At the PBEsol ΔSCF on HSE06 geometries level, an O atom (bonded to 1 Si at 1.65 Å and 2 Ga at 1.91 to 2.19 Å; 4.8 Å from the defect's centre; 0.8 Å into the amorphous SiO2 from the interface) at an N vacancy (charge +3; 3.4 Å into the GaN from the interface) in a stack of SiO2-on-GaN heterostructure with (1-100) substrate orientation (remark: atoms' shifts narrowly missed their lab check; one small model of the interface) shows a screening contribution to the O 1s binding-energy shift with respect to the average inside the a-SiO2 without the defect of -1.51 eV.

According to r²SCAN ΔSCF on r²SCAN+rVV10 geometries, a surface O atom (bonded to H and 2 Zn; donating an H bond to O; 0.1 Å above the adsorbate-free surface's top heavy atom) beside the adsorbed product of the step O-In(NMe2)2* + H2O → O-In(NMe2)(OH)* + HNMe2 (earlier: In(NMe2)3 monomer binds at O-H and loses NMe2 as HNMe2) on hydroxylated wurtzite ZnO(0001) with a bridging OH density of 5.6 × 10¹⁴ cm⁻² (at a coverage of 0.92/nm²) (remark: its lab check passed, but had no case like this; the slab has an unscreened polarization field; the product may have lower forms) has a core-hole screening contribution to the O 1s BE shift relative to the substrate signal of 0.72 eV.

According to PBEsol ΔSCF on HSE06 geometries, an added O atom (bonded to 2 Si at 1.61 to 1.62 Å with an angle of 157°; 4.1 Å into the amorphous SiO2 from the interface) at interstitial O (charge -1; spin moment 1 μB; 4.1 Å into the amorphous SiO2 from the interface) in a stack of SiO2/Si(001) (biaxial strain: 1.5%, compressive) (remark: atoms' shifts narrowly missed their lab check; one small model of the interface; includes a wider rearrangement of the stack; atoms move off their sites; a lower structure may be missing) has a screening contribution to the O 1s binding-energy shift with respect to the average inside the a-SiO2 without the defect of -0.23 eV.